Calculated properties

Calculations on SiCl adlayer on the Cu(111) surface (0.9 nm² of surface per periodic cell) with r²SCAN+rVV10//rev-vdW-DF2 (remark: at best metastable in rev-vdW-DF2) yield an average formation energy per adsorbate at a coverage of 7.8 nm⁻², relative to gas-phase SiH4, HCl and H2 of -1.35 eV and an average formation energy per adsorbate at a coverage of 8.9 nm⁻², relative to gas-phase SiH4, HCl and H2 of -1.25 eV. With LAK + Landauer transport, we obtain for P on the Al site at the Σ5 (310)[001] symmetric tilt grain boundary of L1_2 Al3Sc (with 1.89 solute atoms per square nanometre) (remark: the same calculation in r2SCAN missed its lab check on pure metals' clean boundaries; may not be converged) an impurity-induced excess boundary resistance (resistance × area) of 0.31 fΩ m², a specific resistance of 2.12 fΩ m², an electron reflection coefficient R (mean) of 55.1 % and a ballistic Landauer conductance per unit area of 0.2592 ×10¹⁵ S/m². With r²SCAN with semicore states, we obtain for a Zn atom (bonded to 4 O at 1.89 to 2.14 Å) in a-InGaZnO (In:Ga:Zn = 4:2:3) (non-defective cell, melt-quench realization 1) (remark: such values missed their lab check; a learned potential made the glass) a ⁶⁷Zn quadrupolar coupling constant C_Q of 30.2 MHz. Calculations on the removal of one surface atom as RuF5(g) on ruthenium (0001) surface, bare before adsorption, with 23.8 × 10¹⁴ F atoms/cm² adsorbed (simulation cell with a 0.76 nm² cross-section parallel to the surface) with RPBE//r²SCAN+rVV10 (remark: not checked against measurements; a rebuilt layer, which a real surface needn't reach; an upper bound) yield a ΔE_removal at the most favorable site found, with any ligands drawn from the surface of -0.06 eV.